Simulation summary

## orthorhombic Ag₂In₃Bi (space group Fmm2)
DFT-LDA results
N(E) within ~0.4 eV of EF: 0.422 states/eV per atom

## Sr-åkermanite (Sr2MgSi2O7) (space group P-421m), La substituting for Sr, 1 in 8
DFT (PBEsol) results
substitution energy: 1.25 eV

## tetragonal Cs₂V₅O₁₃ (space group I4mm), neutral O vacancy (site 4 of 4), 40-atom cell
r2SCAN meta-GGA results
average outward movement of the atoms coordinating the defect site: -0.226 Å
maximum host-atom displacement Δr_max: 0.487 Å

## orthorhombic InAl₄P₄As (space group Imm2), neutral Al vacancy (site 2 of 4), 30-atom cell
r2SCAN+D3(BJ) results
remark: doubtful: the moment doesn't fit the electron count, so bands are partly filled on this k-mesh
net spin magnetisation per cell: 2.29 Bohr magnetons
max. atomic spin moment ms: 0.354 Bohr magnetons

## trigonal InSb₅Te₉ (space group P3m1), neutral Te vacancy (site 4 of 9), 45-atom cell, from the pure elements
r2SCAN+rVV10 results
ΔEf: 1.60 eV

## TiTa3W2N6 (space group P3m1)
WC results
formation enthalpy: -1.01 eV per atom

## PdNiGe (space group P4/nmm), Al substituting for Pd, 1 in 8
DFT-LDA results
N(E) within ~0.4 eV of EF: 0.388 states/eV per atom

## Pt4Cu3Al (space group C2/m)
AM05 results
N(E) within ~0.4 eV of EF: 0.443 states/eV per atom